In2SiB6O12 (space group #148) by r²SCAN => cell volume per atom 11.3 Å^3/atom
Rb2CaSnO4 (space group #58), (100) surface plane by r²SCAN+rVV10 => semilocal EA -1.62 eV, semilocal ionisation potential IP = E_vac − E_V 1.34 eV
GaTe (space group P-3m1) by r²SCAN+rVV10 => shear modulus μ 16 GPa, E-modulus 40 GPa
LiMn2FeO6 (space group #12) by r²SCAN+U (remark: the magnetic order is undecided) => ferromagnetic stabilization energy relative to the lowest competing magnetic order -42 meV per magnetic atom
LaPd3Si (space group #129), (100) surface plane by r²SCAN => E_vac − E_F 3.74 eV
LiCo3O6 (space group C2/m) by r²SCAN => theoretical min. direct gap 0.49 eV
LiZnGeO2(BO3) (space group Pbam), (101) surface by r²SCAN => surface energy 1.13 J m⁻²
Ba4Sr2C9 (space group #12) by r²SCAN+rVV10 => enthalpy of formation -0.15 eV atom⁻¹
ZrSn2 (space group #70) by r²SCAN => shear modulus μ 61 GPa, E-modulus 151 GPa
Ca4As2Se (space group #122) by r²SCAN => magnetization M 0.00 μB/atom
vanadyl trifluoride (space group #44) by r²SCAN+rVV10 => magnetization M 0.00 μB/atom
RbScTeSe (space group #160) by r²SCAN+rVV10 => theoretical energy band gap 1.16 eV
Tl2Cr3O12 (space group #148) by r²SCAN+U => ρ_calc 4.30 g/cm3, decomposition energy ΔE_d (compound minus competing phases) 21 meV per atom
AgPH2 (space group I422) by r²SCAN => ρ_calc 3.51 g/cm3, decomposition energy ΔE_d (compound minus competing phases) 55 meV per atom, E_coh 2.70 eV atom⁻¹
langasite-type calcium tantalum gallium silicate by r²SCAN => ρ_calc 4.64 g/cm3, decomposition energy ΔE_d (compound minus competing phases) 4 meV per atom, E_coh 6.03 eV atom⁻¹; vs experiment: density = 4.63 g/cm³ (langasite type, single crystal, 298 K)
FeAl(AsO4)2 (space group #12) by r²SCAN+U => magnetization M 0.00 μB/atom
Ca3TeSe2 (space group P63/mmc) by r²SCAN+rVV10 => cell volume per atom 27.8 Å^3/atom
Ca3Cu4Zn4 (space group #217), (321) surface plane by r²SCAN => surface energy 1.06 J m⁻²
Cu2HgSnSeS3 (space group #8) by r²SCAN+rVV10 => ρ_calc 5.92 g/cm3, decomposition energy ΔE_d (compound minus competing phases) 32 meV per atom, E_coh 3.40 eV atom⁻¹, D(E_F) 0.00 per eV per atom
Ba2SrLa5Ga12 (space group #25) by r²SCAN+rVV10 => cell volume per atom 26.9 Å^3/atom
Hf9N10H2 (space group #2) by r²SCAN => E_surf for the lowest-energy termination of the most easily formed face 1.21 J m⁻², WF of the most easily formed facet in its most stable termination 2.91 eV
ordered Ta1.5Nb0.5Si (space group #65), (001) surface plane by GGA-PBEsol => surface energy 2.96 J m⁻²
LiTa2N3 (space group #193) by r²SCAN => shear modulus μ 184 GPa, E-modulus 445 GPa
Ga8SbBr8Cl7 (space group #5) by rev-vdW-DF2 => cell volume per atom 30.6 Å^3/atom
Ta3Co2Au3 (space group #10) by r²SCAN => shear modulus μ 49 GPa, E-modulus 136 GPa
ScTcN2 (space group #62) by r²SCAN => magnetization M 0.00 μB/atom
Ti9GeS16 (space group #164) by r²SCAN => ρ_calc 3.49 g/cm3, decomposition energy ΔE_d (compound minus competing phases) 65 meV per atom, E_coh 5.02 eV atom⁻¹, D(E_F) 0.50 per eV per atom
rocksaline MgMoN2, (10-10) surface plane by r²SCAN+rVV10 => surface energy 2.95 J m⁻²
dipotassium trimolybdate (space group #15) by HSE => theoretical energy band gap 4.85 eV
Nd2Ni8B2H (space group Cmm2) by r²SCAN => enthalpy of formation -0.39 eV atom⁻¹
Cu4S3 (space group #166), (01-18) surface plane by GGA-PBEsol => E_vac − E_F 5.39 eV
Sr3LaZnRuO8 (space group #38) by HSE => theoretical min. direct gap 2.59 eV, theoretical band gap with SOC 2.56 eV